Computed values

formula & symmetry & case & theory & remark & highest optical phonon frequency at Γ [cm^-1] \\
\hline
Y-Pd-Cd compound YPdCd$_{4}$ & F$\bar{4}$3m & - & PET-MAD-S 1.6 (machine-learned potential) & without LO-TO splitting & 242 \\
Ba-Y-Li-Ag compound Ba$_{2}$Y$_{2}$LiAg$_{3}$ & I4mm & -1.5% uniaxial strain along [001] & r²SCAN & without LO-TO splitting & 296 \\
SrScIn & P4/nmm & - & PBEsol & without LO-TO splitting & 190 \\
KIrTe$_{2}$ (potassium iridium telluride) & P$\bar{3}$m1 & - & HSE06 & without LO-TO splitting & 190 \\
TiGaB (titanium gallium boride) & P$\bar{6}$m2 & +1% biaxial strain in the (0001) plane & MACE-MPA-0 (machine-learned potential) & without LO-TO splitting & 604 \\
BeMgSn$_{2}$P$_{4}$ (beryllium magnesium tin phosphide) & I$\bar{4}$2m & - & PBEsol & without LO-TO splitting & 553 \\
L12 VCo$_{3}$ & - & - & WC & without LO-TO splitting & 274 \\
InGa2BAs4 & R3m & - & PET-MAD-S 1.6 (machine-learned potential) & without LO-TO splitting & 622 \\
PtCuAl2 & Fm-3m & - & EAM (force field) & without LO-TO splitting & 251 \\
BeHg$_{2}$Zn$_{2}$Se$_{5}$ (beryllium mercury zinc selenide) & I$\bar{4}$m2 & +1.2% uniaxial strain along [100] & HSE06 & without LO-TO splitting & 474 \\
AgP$_{2}$ (silver diphosphide) & P2$_{1}$/c & -1% biaxial strain in the (100) plane & r²SCAN & without LO-TO splitting & 479 \\
WMoO$_{6}$ (tungsten molybdenum oxide) & R3m & -1% uniaxial strain along [0001] & HSE06 & without LO-TO splitting & 1095 \\
Hf-V-W compound Hf$_{2}$V$_{2}$W$_{3}$ & R$\bar{3}$m & - & SevenNet-0 (machine-learned potential) & without LO-TO splitting & 213 \\
Zr-Mo-Au compound Zr$_{2}$MoAu & Fm$\bar{3}$m & on the lattice of Ti2MoAu & HSE06 & without LO-TO splitting & 244 \\
Sr$_{2}$CaS$_{3}$ (strontium calcium sulfide) & P$\bar{3}$m1 & - & PET-OMAD-S (machine-learned potential) & without LO-TO splitting & 288 \\
Zn$_{3}$S$_{2}$Se & Immm & - & HSE06 & without LO-TO splitting & 257 \\
Ba2Pd2SiGe5 & Amm2 & - & r²SCAN & without LO-TO splitting & 269 \\
RbIO$_{3}$ (rubidium iodate) & Pmn2$_{1}$ & - & HSE06 & without LO-TO splitting & 832 \\
Hf$_{2}$TiS$_{5}$Se & Cm & - & r2SCAN+rVV10 & without LO-TO splitting & 343 \\
Mg$_{2}$Zr$_{2}$Au$_{2}$AgZn & P$\bar{4}$m2 & - & PET-MAD-S 1.6 (machine-learned potential) & without LO-TO splitting & 251 \\
CsNbCl$_{6}$ (caesium hexachloroniobate(V)) & R$\bar{3}$ & at 6 GPa & HSE06 & without LO-TO splitting & 397 \\
Au$_{3}$VTe$_{4}$ (gold vanadium telluride) & P$\bar{4}$3m & on the lattice of Ag3VTe4 & PBEsol & without LO-TO splitting & 243 \\
Hf2ZrGa3 & Cmmm & +2.25% biaxial strain in the (001) plane & PBEsol & without LO-TO splitting & 215 \\
cubic Laves phase TiCo$_{2}$ & - & - & MEAM (force field) & without LO-TO splitting & 395 \\
La$_{4}$O (lanthanum oxide) & Pm$\bar{3}$m & -1.6% biaxial strain in the (110) plane & HISS & without LO-TO splitting & 253 \\
TaV$_{2}$MoO$_{6}$ (tantalum vanadium molybdenum oxide) & R3 & at 7.5 GPa & r²SCAN & doubtful; without LO-TO splitting & 714 \\
CGe$_{12}$Si$_{3}$ & P3m1 & - & r²SCAN & without LO-TO splitting & 645 \\
SrLaAsS & R3m & +5.4% shear strain between [11-20] and [0001] & PBEsol & without LO-TO splitting & 219 \\
W$_{3}$V$_{2}$C$_{5}$ (tungsten vanadium carbide) & P$\bar{6}$m2 & - & PBEsol & without LO-TO splitting & 746 \\
Hf-In-Sn compound HfIn$_{2}$Sn & I$\bar{4}$m2 & - & PBEsol & without LO-TO splitting & 150 \\
Zn$_{3}$SSe$_{2}$ & P31m & - & r²SCAN & without LO-TO splitting & 303 \\
Cd$_{4}$HgSeTe$_{4}$ & I$\bar{4}$ & +2.4% uniaxial strain along [110] & r²SCAN & without LO-TO splitting & 169 \\